DFT results

fluorinated monoclinic HfO2(-111) at a coverage of 18.3 F nm⁻², recoil ejection of O from the surface, O atom held by 3 O-Hf bonds to the surface, 1.84 Å below the outermost atom, recoil direction 50° from the outward normal with random open azimuth, 1.31 nm² cell, 0 K
functional: r2SCAN meta-GGA
mean length of its O-Hf bonds to the surface (before the kick): 2.04 Å
Bader charge of the kicked O (before the kick): -1.24 e
mean Bader charge of the Hf bonded to it (before the kick): 2.72 e